Computed values

compound  symmetry  case  method  cell volume per atom [A^3/atom]
NiPt  P3m1  (11-20)-plane biaxial strain: +1.6%  PET-OMat-S (machine-learned potential)  14